1. ordered TiMoS₂.₅Te₁.₅ (No. 156), +2.25% uniaxial strain parallel to [11̄00]: r2SCAN+D3(BJ) lattice constant a 3.420 Å, lattice constant c 25.77 Å, density ρ 5.370 g/cm^3, mean nearest-neighbour distance 2.495 Å, shortest Mo–neighbor distance in the first coordination shell 2.426 Å, longest center-to-vertex distance in the Mo coordination polyhedron 2.728 Å